Simulation summary

Calculations on Ba2InGa [Amm2] with r²SCAN yield an interband ε2 (3 eV) of 9.4 and an interband ε2 (5 eV) of 5.0.

Calculations on PuMgRuRh [F4̄3m, cubic] with r²SCAN yield an interband ε2 (0.5 eV) of 48, an interband ε2 (0.75 eV) of 41, an interband ε2 (1 eV) of 43, an interband ε2 (1.25 eV) of 40, an interband ε2 (1.5 eV) of 28 and an interband ε2 (2 eV) of 22.

Calculations on Y₂Cu₃AuGa₄ [P4̄m2, tetragonal] with r²SCAN yield an interband ε2 (0.5 eV) of 44, an interband ε2 (0.75 eV) of 37, an interband ε2 (1 eV) of 28, an interband ε2 (1.25 eV) of 21, an interband ε2 (1.5 eV) of 19 and an interband ε2 (2 eV) of 10.

With r²SCAN, we obtain for NiCu₅Zn₄ [P4/mmm, tetragonal] an interband ε2 (3 eV) of 6.6 and an interband ε2 (5 eV) of 6.8.

With r2SCAN+rVV10, we obtain for RbYCuSe₃ [P2₁/m, monoclinic] an interband ε2 (3 eV) of 2.0 and an interband ε2 (5 eV) of 3.7.

With r²SCAN, we obtain for Ba₂AuIn₇ [P4mm, tetragonal] an interband ε2 (0.5 eV) of 44, an interband ε2 (0.75 eV) of 29, an interband ε2 (1 eV) of 19, an interband ε2 (1.25 eV) of 23, an interband ε2 (1.5 eV) of 30 and an interband ε2 (2 eV) of 21.

Calculations on LaScAg [P4/nmm, tetragonal] with r²SCAN yield an interband ε2 (0.5 eV) of 42, an interband ε2 (0.75 eV) of 35, an interband ε2 (1 eV) of 26, an interband ε2 (1.25 eV) of 21, an interband ε2 (1.5 eV) of 21 and an interband ε2 (2 eV) of 20.

With r²SCAN, we obtain for SrHfPt₂ [P4/mmm, tetragonal] an interband ε2 (0.5 eV) of 28, an interband ε2 (0.75 eV) of 47, an interband ε2 (1 eV) of 40, an interband ε2 (1.25 eV) of 17, an interband ε2 (1.5 eV) of 12 and an interband ε2 (2 eV) of 10.

With r²SCAN, we obtain for Cu₃Sn₄O₁₂ [Im3̄, cubic] an interband ε2 (3 eV) of 2.6 and an interband ε2 (5 eV) of 2.5.

With r²SCAN, we obtain for ZrNi₅P₂ [Immm, orthorhombic] an interband ε2 (0.5 eV) of 88, an interband ε2 (0.75 eV) of 40, an interband ε2 (1 eV) of 28, an interband ε2 (1.25 eV) of 24, an interband ε2 (1.5 eV) of 23 and an interband ε2 (2 eV) of 17.

With r²SCAN, we obtain for La₃Ru₂Ge₇ [Cmmm, orthorhombic] an interband ε2 (0.5 eV) of 68, an interband ε2 (0.75 eV) of 44, an interband ε2 (1 eV) of 36, an interband ε2 (1.25 eV) of 25, an interband ε2 (1.5 eV) of 23 and an interband ε2 (2 eV) of 18.

With r²SCAN, we obtain for MgPd₂Pt₄ [C2/m, monoclinic] an interband ε2 (0.5 eV) of 178, an interband ε2 (0.75 eV) of 106, an interband ε2 (1 eV) of 68, an interband ε2 (1.25 eV) of 50, an interband ε2 (1.5 eV) of 40 and an interband ε2 (2 eV) of 23.

With r²SCAN, we obtain for MgRh₂Bi [I4/mmm, tetragonal] an interband ε2 (3 eV) of 11 and an interband ε2 (5 eV) of 9.4.

Calculations on Fe₄Ir₂AlSi [P4̄m2, tetragonal] with r²SCAN yield an interband ε2 (3 eV) of 12 and an interband ε2 (5 eV) of 9.2.

Calculations on Cm₂SiI₂ [P3̄m1, trigonal] with r2SCAN+rVV10 yield an interband ε2 (3 eV) of 4.2 and an interband ε2 (5 eV) of 6.8.

With r2SCAN+U, we obtain for NaCu₃F₆ [Cmmm, orthorhombic] an interband ε2 (0.5 eV) of 1.4, an interband ε2 (0.75 eV) of 0.38, an interband ε2 (1 eV) of 0.04, an interband ε2 (1.25 eV) of 0.00, an interband ε2 (1.5 eV) of 0.00 and an interband ε2 (2 eV) of 0.22.

With r²SCAN, we obtain for Pt₈Zn₂Si [C2/m, monoclinic] an interband ε2 (0.5 eV) of 93, an interband ε2 (0.75 eV) of 63, an interband ε2 (1 eV) of 54, an interband ε2 (1.25 eV) of 39, an interband ε2 (1.5 eV) of 30 and an interband ε2 (2 eV) of 22.

Calculations on YScAs [I4/mmm, tetragonal] with r²SCAN yield an interband ε2 (3 eV) of 9.9 and an interband ε2 (5 eV) of 8.7.

With r²SCAN, we obtain for MnCo [Pm3̄m, cubic] an interband ε2 (3 eV) of 27 and an interband ε2 (5 eV) of 5.9.

Calculations on BaMg₂Si [P4/nmm, tetragonal] with r²SCAN yield an interband ε2 (0.5 eV) of 13, an interband ε2 (0.75 eV) of 20, an interband ε2 (1 eV) of 10, an interband ε2 (1.25 eV) of 11, an interband ε2 (1.5 eV) of 17 and an interband ε2 (2 eV) of 23.

Calculations on Zr₃Cu₂Zn [Fd3̄m, cubic] with r²SCAN yield an interband ε2 (3 eV) of 12 and an interband ε2 (5 eV) of 6.8.

Calculations on La2ZnN2 [I4/mmm] with r²SCAN yield an interband ε2 (0.5 eV) of 18, an interband ε2 (0.75 eV) of 20, an interband ε2 (1 eV) of 19, an interband ε2 (1.25 eV) of 14, an interband ε2 (1.5 eV) of 8.6 and an interband ε2 (2 eV) of 2.5.

With r2SCAN+rVV10, we obtain for AlGeTe₃ [Cmc2₁, orthorhombic] an interband ε2 (3 eV) of 17 and an interband ε2 (5 eV) of 10.

Calculations on Ca₂ScO₃ [Immm, orthorhombic] with r²SCAN yield an interband ε2 (0.5 eV) of 7.6, an interband ε2 (0.75 eV) of 1.8, an interband ε2 (1 eV) of 0.49, an interband ε2 (1.25 eV) of 0.78, an interband ε2 (1.5 eV) of 0.67 and an interband ε2 (2 eV) of 0.97.